Computed values

Compound & Symmetry & System & Method & Work function [eV] \\
\hline
Sc4HfRu & P4/mmm & (110) surface, 6.8 Å film & PBEsol & 3.57 \\
ScTe$_2$ & #71 & (100)-oriented surface, d$_{slab}$ = 11.7 Å & HSE06 & 5.00 \\